Computed values

| formula | system | functional | remark | result |
|---|---|---|---|---|
| bare TiN(100) surface | C atom (bonded to H, C and N; one of 2 alike) of intact adsorbed 1,3-dimethylimidazol-2-ylidene, coverage 0.86 × 10¹⁴ cm⁻² | r²SCAN on r²SCAN+rVV10 geometries | the hole is probably overscreened in this small cell; a charge-transfer final state, so the main line may lie higher | Bader charge of C (with the core hole, counting its charge) -0.85 e; adsorbate's gain of Bader electrons with the core hole (which overstates the charge transfer) 0.92 |
| Si₀.₅Ge₀.₅(100)-(2×1):H with one H per dimer atom | C atom (in C3H9Si; bonded to 3 H and Si; one of 3 alike) of the adsorbed product of the step Si-H* + SiMe3(NMe2) → Si-SiMe3* + HNMe2, coverage 0.82 × 10¹⁴ cm⁻² | r²SCAN on r²SCAN+rVV10 geometries | one random arrangement of the alloy; the product may have lower forms | Bader charge of C (ground state) -0.74 e; Bader charge of C (with the core hole, counting its charge) -1.40 e; adsorbate's gain of Bader electrons with the core hole (which overstates the charge transfer) 0.56; range of the initial-state C 1s shifts over the like atoms (highest less lowest) 0.08 eV |
| am-SiO₂ with a surface concentration of 4.1 Si-CH₃ moieties per nm² | C atom (in a molecule with no bond to the surface; bonded to 3 H and C; one of 3 alike) of intact adsorbed GaEt3, coverage 0.69 × 10¹⁴ cm⁻² | r²SCAN on r²SCAN+rVV10 geometries | one small patch, and a learned potential made the glass | Bader charge of C (ground state) 0.04 e; Bader charge of C (with the core hole, counting its charge) -1.11 e; adsorbate's gain of Bader electrons with the core hole (which overstates the charge transfer) 0.05; range of the initial-state C 1s shifts over the like atoms (highest less lowest) 0.10 eV |
| bare NiAl(110) | C atom (bonded to 3 H and N; one of 2 alike) of intact adsorbed SiH3(NMe2), coverage 1.08 per nm² | r²SCAN on r²SCAN+rVV10 geometries | - | Bader charge of C (ground state) 0.30 e; Bader charge of C (with the core hole, counting its charge) -0.80 e; adsorbate's gain of Bader electrons with the core hole (which overstates the charge transfer) 0.48 |